First-principles data

a-Si$_3$N$_4$ with 4.3 F/nm² and 4.3 NH/nm², MoF6 adsorbed, simulation cell cross-section 1.16 nm² by HSE06-D3(BJ)//r2SCAN+rVV10 (remark: not checked against measurements; one patch of a glass that a learned potential made; the slab has a lower form) -> molecular adsorption energy, E(surface + molecule) − E(surface) − E(molecule) -0.40 eV
amorphous HfO$_2$ after F-for-OH substitution at 1.7 nm⁻², from an initial OH coverage of 6.7 nm⁻², 1.20 nm^2 surface supercell by r2SCAN+rVV10 (remark: one patch of a glass that a learned potential made) -> HOMO level of the slab relative to vacuum -6.14 eV, conduction band edge position of the slab vs. vacuum -1.85 eV
the aqueous cleavage of the Si-Si bond of SiH2(OH)-SiH(SiH3)2 (a cluster model of silicon) by water, 3 further explicit waters, in pure water, direct path with no adduct by DLPNO-CCSD(T)/CBS//B3LYP-D4 plus ωB97M-V/SMD solvation (remark: this method missed its lab check) -> ΔG of the reactant complex vs. separated reactants (25 °C) 16.2 kJ/mol, relative Gibbs free energy of transition state 1 at 25 °C (Si–O bond making, Si–Si bond breaking and H transfer, separated reactants = 0) 95.1 kJ/mol, Gibbs free energy of the intermediate (bond cleaved, new group on the central atom) relative to the separated reactants at 25 °C 70.8 kJ/mol, ΔG of TS2 vs. separated reactants (H transfer, 25 °C) 70.9 kJ/mol, G(product complex) − G(separated reactants) at 25 °C -74.6 kJ/mol
an isolated pair of neutral Si and Ru atoms, lowest electronic state found, classical scattering by the repulsive part of the potential, Ru striking Si at rest, by laboratory energy by scalar-relativistic r2SCAN (remark: not checked against measurements) -> nuclear stopping cross-section S$_n$(E) at E = 460 eV 563 eV Å², nuclear stopping cross-section S$_n$(E) at E = 1380 eV 1050 eV Å², nuclear stopping cross-section S$_n$(E) at E = 4599 eV 1750 eV Å², nuclear stopping cross-section S$_n$(E) at E = 13796 eV 2530 eV Å²